In₂GaAlSb₄ (space group R3m) | PBEsol+D3 | E_form -0.1 eV/atom
Sr₂Se₃ (space group I4₁md) | HSE06 | computed direct band gap 1.315 eV
epsilon-Au₃In, at a pressure of 6 GPa | PET-OMAD-S (machine-learned potential) | softest optical mode frequency at q = 0 (negative if unstable) 57.89 cm^-1
FePt₂Ni (space group P4/mmm), -2.25% [001] uniaxial strain, lateral dimensions fixed | PBEsol (remark: without LO-TO splitting) | highest Γ-point phonon frequency 252 cm^-1
Sc₂InN₃ (space group P3̄m1) | GW (G0W0 from PBE) | computed bandgap 2.1 eV
CdPbF₆ (space group R3̄) | r2SCAN | low-frequency dielectric constant 7
V3Al (space group Pm-3n), +1.5% uniaxial strain along [110] | PBEsol (remark: doubtful: the cells may differ in a second way, such as a distortion that only some of them made, so their differences needn't come from the stated change; without LO-TO splitting) | highest Γ-point phonon frequency 366 cm^-1
Ti4CoPd (space group P4/mmm) | PBEsol | E_form -0.4 eV/atom
TiHf₃ (space group P4/mmm) | MACE-MPA-0 (machine-learned potential) | E_form 0.2 eV/atom
AgNi2Au2Sn (space group Imm2) | rMS-RPBEl | volume 16 Å³/atom
ZrMo₂N₃ (space group P4/mmm) | vdW-DF3-opt1 | E_form -0.9 eV/atom
Ba2SiAl (space group R3m) | HSE06 | softest optical mode frequency at q = 0 (negative if unstable) -68.55 cm^-1
Ti2Ru3Al (space group P4/mmm), +3.6% biaxial strain in the (001) plane | SevenNet-l3i5 (machine-learned potential) (remark: without LO-TO splitting) | highest Γ-point phonon frequency 379 cm^-1
Ag₂In₃Sn (space group Fmm2) | HSE06 | E_form 0.0 eV/atom
AgPO₃ (space group C2/m) | LDA | computed bandgap 0.8 eV
Rh₅Co (space group P4/mmm) | PBEsol | elastic constant C33 420.7 GPa | elastic constant C44 202.1 GPa | highest spin moment of any atom 1.565 Bohr magnetons | ν_VRH 0.257 | speed of sound (longitudinal, polycrystalline) 6.362 km s⁻¹ | polycrystalline shear wave velocity 3.636 km s⁻¹